Computed values

Zn$_3$Cu$_2$Sc$_3$ (space group P$\bar{6}$2m, No. 189), neutral vacancy on the zinc sublattice, 24-atom cell, from the pure elements
functional: HSE06
remark: doubtful: it includes the strain energy of another functional's geometry
defect formation energy: 1.42 eV

InAuCuBi (space group P3m1), neutral Au vacancy, 36-atom cell, from the pure elements
functional: HSE06
remark: doubtful: it includes the strain energy of another functional's geometry
defect formation energy: 0.87 eV

InGa3Sb4 (space group Pm), neutral Ga vacancy (site 2 of 3), 32-atom cell, from the pure elements
functional: r2SCAN-L
remark: doubtful: it includes the strain energy of another functional's geometry
defect formation energy: 2.24 eV

ZnAgAu$_2$ (space group P4/mmm, No. 123), neutral nitrogen interstitial, 32-atom cell, from the pure elements
functional: r2SCAN
defect formation energy: 2.76 eV

VAgF$_6$ (space group R$\bar{3}$, No. 148), neutral vacancy on the silver sublattice, 32-atom cell, from the pure elements
functional: r2SCAN+D3(BJ)-ATM
defect formation energy: 2.09 eV

lead tetragermanate (space group C2, No. 5), neutral hydrogen interstitial, 28-atom cell, from the pure elements
functional: r2SCAN
defect formation energy: 1.79 eV

Zn$_2$HgSe$_2$Te (space group P3m1, No. 156), neutral vacancy on the zinc sublattice (next to 1 Se and 3 Te), 24-atom cell, from the pure elements
functional: HSE06
remark: doubtful: it includes the strain energy of another functional's geometry
defect formation energy: 3.22 eV

Sn$_2$GaNb$_5$ (space group C2/c, No. 15), neutral tin on the gallium site, 32-atom cell, from the pure elements
functional: PBEsol
defect formation energy: 0.86 eV

Ca2Au3InAl4 (space group P-4m2), neutral Au vacancy (4-fold site), 30-atom cell, from the pure elements
functional: HSE06
remark: doubtful: it includes the strain energy of another functional's geometry
defect formation energy: 1.85 eV

Sc5Se4S (space group Immm), neutral Sc vacancy (site 3 of 3), 30-atom cell, from the pure elements
functional: r2SCAN
defect formation energy: 0.54 eV

PtTa (space group Pmma, No. 51), neutral vacancy on the platinum sublattice (site 1 of 2), 24-atom cell, Ta-rich
functional: HSE06
remark: doubtful: it includes the strain energy of another functional's geometry
defect formation energy: 2.39 eV

PbLiRbCl$_6$ (space group P312, No. 149), neutral krypton interstitial, 27-atom cell, from the pure elements
functional: revTPSS
remark: doubtful: it includes the strain energy of another functional's geometry
defect formation energy: 0.71 eV